DFT results

| Formula | Symmetry | Case | Theory | Result |
|---|---|---|---|---|
| CdZn2SSe2 | Cm, monoclinic | uniaxial strain ∥ [100]: +3% | r²SCAN | maximum distance from Cd to its first-shell neighbors 2.674 Å; mean ε_trans -0.820 % |
| ordered Cd0.2Hg0.8Se0.6Te0.4 | Imm2, orthorhombic | under biaxial strain of +0.8% in the (001) plane | r²SCAN | maximum distance from Cd to its first-shell neighbors 2.820 Å; εzz (z normal to the (001) plane) -1.240 % |